{"formula": "amorphous InGaZnO_x (In/Ga/Zn molar ratio 1/2/1)", "case": "Zn atom (bonded to 4 O; to 5 O without the defect; 2.42 Å from the defect) at an O vacancy (charge +2; the missing O was bonded to 1 In, 2 Ga and 1 Zn; nearest metals In at 2.2 Å, Ga at 2.3 Å, Ga at 2.3 Å, Zn at 2.4 Å and Ga at 3.2 Å)", "xc": "HSE06 on r2SCAN geometries", "remark": "such values missed their lab check; a learned potential made the glass; includes a lasting rearrangement of the glass", "C_Q (e²qQ/h) of ⁶⁷Zn [MHz]": -24.0}
{"formula": "amorphous GaZnO_x (Ga/Zn = 1/5)", "case": "Zn atom (bonded to 4 O; 3.16 Å from the defect) at an O vacancy (charge 0; the missing O was bonded to 5 Zn; nearest metals Zn at 1.9 Å, Zn at 2.0 Å, Zn at 2.1 Å, Zn at 2.4 Å and Zn at 2.6 Å)", "xc": "HSE06 on r2SCAN geometries", "remark": "such values missed their lab check; a learned potential made the glass", "C_Q (e²qQ/h) of ⁶⁷Zn [MHz]": 35.0}
{"formula": "amorphous InZnO_x (In/Zn = 1/5)", "case": "Zn atom (bonded to 5 O at 1.95 to 2.21 Å), defect-free, quenched sample 6", "xc": "r2SCAN with semicore states", "remark": "such values missed their lab check; a learned potential made the glass; the sign means little, as η is near 1", "C_Q (e²qQ/h) of ⁶⁷Zn [MHz]": -9.2}
{"formula": "amorphous InGaZnO_x (In/Ga/Zn molar ratio 1/3/6)", "case": "Zn atom (with a share of the trapped electrons; neighbours O at 1.93, 2.06 and 2.09 Å; nearest metal Ga at 2.47 Å; 1.67 Å from the defect) at an O vacancy holding one H (charge -1; as H on metal; the missing O was bonded to 1 Ga and 3 Zn; nearest metals Zn at 1.7 Å, Ga at 1.8 Å, Zn at 2.1 Å, Zn at 2.1 Å and Ga at 3.4 Å)", "xc": "HSE06 on r2SCAN geometries", "remark": "such values missed their lab check; a learned potential made the glass; it may ionize in a larger cell; metals trap two of the electrons, and in HSE06 such forms are almost never as stable as charge +1", "C_Q (e²qQ/h) of ⁶⁷Zn [MHz]": 15.7, "asymmetry parameter of the nuclear quadrupole interaction": 0.19}
{"formula": "amorphous InZnO_x (In/Zn = 1/2)", "case": "Zn atom (neighbours O at 1.86, 1.88 and 1.93 Å; nearest metal Zn at 2.86 Å; 2.34 Å from the defect) at an O vacancy (charge +2; the missing O was bonded to 2 In and 2 Zn; nearest metals Zn at 2.1 Å, Zn at 2.3 Å, In at 2.4 Å, In at 2.4 Å and Zn at 2.8 Å)", "xc": "LAK on r2SCAN geometries", "remark": "such values missed their lab check; a learned potential made the glass; includes a lasting rearrangement of the glass", "C_Q (e²qQ/h) of ⁶⁷Zn [MHz]": 52.6, "asymmetry parameter of the nuclear quadrupole interaction": 0.40}
{"formula": "amorphous InZnO_x (In/Zn = 1/3)", "case": "Zn atom (bonded to 4 O; 3.34 Å from the defect) at interstitial H (charge -1; as a hydroxyl; nearest metals Zn at 2.3 Å, Zn at 2.5 Å, Zn at 2.7 Å, In at 2.7 Å and In at 2.7 Å)", "xc": "HSE06 on r2SCAN geometries", "remark": "such values missed their lab check; a learned potential made the glass; it may ionize in a larger cell; metals trap two of the electrons, and in HSE06 such forms are almost never as stable as charge +1", "C_Q (e²qQ/h) of ⁶⁷Zn [MHz]": -25.2}
{"formula": "amorphous InGaZnO_x (In/Ga/Zn molar ratio 10/1/1)", "case": "Zn atom (bonded to 5 O; to 4 O without the defect; 2.74 Å from the defect) at interstitial H (charge -1; as a hydroxyl; nearest metals Ga at 2.7 Å, Zn at 2.7 Å, In at 2.8 Å, In at 3.0 Å and In at 3.2 Å)", "xc": "r2SCAN", "remark": "such values missed their lab check; a learned potential made the glass; it may ionize in a larger cell; metals trap two of the electrons, and in HSE06 such forms are almost never as stable as charge +1; includes a lasting rearrangement of the glass", "C_Q (e²qQ/h) of ⁶⁷Zn [MHz]": -30.2, "asymmetry parameter of the nuclear quadrupole interaction": 0.77}
{"formula": "amorphous InGaZnO_x (In/Ga/Zn molar ratio 5/1/3)", "case": "Zn atom (bonded to 4 O; 2.97 Å from the defect) at an O vacancy holding one H (charge -1; as H on metal; the missing O was bonded to 2 In and 2 Zn; nearest metals In at 1.7 Å, In at 2.0 Å, Zn at 2.3 Å, Zn at 2.9 Å and Ga at 3.6 Å)", "xc": "HSE06 on r2SCAN geometries", "remark": "such values missed their lab check; a learned potential made the glass; it may ionize in a larger cell; metals trap two of the electrons, and in HSE06 such forms are almost never as stable as charge +1", "C_Q (e²qQ/h) of ⁶⁷Zn [MHz]": -25.6}
{"formula": "amorphous InGaZnO_x (In/Ga/Zn molar ratio 3/2/1)", "case": "Zn atom (bonded to 6 O; to 5 O without the defect; 2.61 Å from the defect) at interstitial H (charge -1; as a hydroxyl; nearest metals Zn at 2.4 Å, Zn at 2.6 Å, Ga at 2.7 Å, In at 2.7 Å and In at 3.0 Å)", "xc": "HSE06 on r2SCAN geometries", "remark": "such values missed their lab check; a learned potential made the glass; metals trap two of the electrons, and in HSE06 such forms are almost never as stable as charge +1; includes a lasting rearrangement of the glass", "C_Q (e²qQ/h) of ⁶⁷Zn [MHz]": -5.1}
{"formula": "amorphous GaZnO_x (Ga/Zn = 1/1)", "case": "Zn atom (bonded to 4 O at 1.97 to 2.05 Å), defect-free, quenched sample 6", "xc": "r2SCAN with semicore states", "remark": "such values missed their lab check; a learned potential made the glass", "C_Q (e²qQ/h) of ⁶⁷Zn [MHz]": -14.8}
{"formula": "a-InGaZnO₄ obtained at a quenching rate of 3 K ps⁻¹", "case": "Zn atom (with a share of the trapped electrons; neighbours O at 1.98, 2.01 and 2.08 Å; nearest metal Ga at 2.50 Å; 1.42 Å from the defect) at an O vacancy with one H 2.4 Å away (charge -1; as H on metal; the missing O was bonded to 2 Ga and 1 Zn; the metals nearest to the vacant site are Zn at 1.4 Å, Ga at 1.4 Å, Ga at 2.0 Å, Zn at 3.4 Å and Zn at 3.7 Å)", "xc": "LAK on r2SCAN geometries", "remark": "such values missed their lab check; a learned potential made the glass; it may ionize in a larger cell; metals trap two of the electrons, and in HSE06 such forms are almost never as stable as charge +1", "C_Q (e²qQ/h) of ⁶⁷Zn [MHz]": -14.2, "asymmetry parameter of the nuclear quadrupole interaction": 0.21}
{"formula": "amorphous InGaZnO_x (In/Ga/Zn molar ratio 2/1/1)", "case": "Zn atom (neighbours O at 1.94, 2.05, 2.16 and 2.19 Å; H at 1.66 Å; nearest metal In at 3.09 Å; 1.66 Å from the defect) at an O vacancy holding one H (charge -1; as H on metal; the missing O was bonded to 1 In, 1 Ga and 1 Zn; nearest metals Ga at 1.5 Å, In at 1.8 Å, Zn at 2.1 Å, In at 3.6 Å and In at 3.6 Å)", "xc": "r2SCAN", "remark": "such values missed their lab check; a learned potential made the glass; it may ionize in a larger cell; metals trap two of the electrons, and in HSE06 such forms are almost never as stable as charge +1", "C_Q (e²qQ/h) of ⁶⁷Zn [MHz]": -27.6, "asymmetry parameter of the nuclear quadrupole interaction": 0.89}